DFT results

Within HSE06, N substituting for O (site 4 of 5) in MgZn4O5 (R3m) (20% N) (remark: doubtful) is found to have a net spin magnetisation per cell of 0.360 μB and a max. atomic spin moment ms of 0.243 μB.

Within PBEsol, neutral interstitial Li (Li_{i}) in Li4NpO5 (I4/m, no. 87) (30-atom host supercell) is found to have a net spin magnetisation per cell of 4 μB and a max. atomic spin moment ms of 1.222 μB.

A (100) slab of GeTaV (P4/nmm, no. 129) (5.4 Å thin film) was studied in PET-OMat-S (machine-learned potential), where its surface energy σ equals 2.4 J/m^2.

Within PBEsol, Ga3PtRu2 (P4/mmm, no. 123) is found to have a bulk elastic modulus of 216 GPa.

Bi substituting for Te (site 1 of 2) in TiTe2 (P63mc) (1 in 16) was studied in r2SCAN+D3(BJ)-ATM, where its N(E) within ~0.4 eV of EF equals 0.453 states/eV per atom.

Within PET-OMat-S (machine-learned potential), GeNiV (Pnma, no. 62) is found to have a volume of 13 Å³ per atom.

Within HSE06, Co4Hf5Sc4Zr (P1, no. 1) (remark: doubtful: it includes the strain energy of another functional's geometry) is found to have a formation energy per atom of -0.1 eV/atom.

Within r2SCAN, Al3C3Hf4Ta2 (C2/c, no. 15) is found to have a cell parameter a of 9.598 Å, a cell length b of 5.545 Å and a unit cell dimension c of 14.46 Å.

Substitutional Cu on the Rh site (Cu_{Rh}) in Al2LaNiRh (Cmme, no. 67) (1/6 substitution) was studied in r2SCAN, where its N(E) within ~0.4 eV of EF equals 0.639 states/eV per atom.

Substitutional Ta on the Hf site (Ta_{Hf}) in Hf2NiZr (P4/mmm, no. 123) (1/16 substitution) was studied in r2SCAN, where its cell parameter a equals 3.178 Å, its unit cell dimension c equals 7.503 Å and its change in average atomic volume equals -0.572 %.

Substitutional Ag on the W site (Ag_{W}) in 2H-tungsten(IV) sulfide (1/8 substitution) was studied in r2SCAN+D3(BJ) (remark: doubtful), where its net spin magnetisation per cell equals 0.271 μB and its max. atomic spin moment ms equals 0.040 μB.

Substitutional Ta on the Zr site (Ta_{Zr}) (site 2 of 2) in CaGeO5Zr (P-1, no. 2) (1/4 substitution) was studied in r2SCAN+D3(BJ)-ATM, where its theoretical max. energy gap near EF equals 4.275 eV and its theoretical E_LUMO − E_HOMO equals 0.000 eV.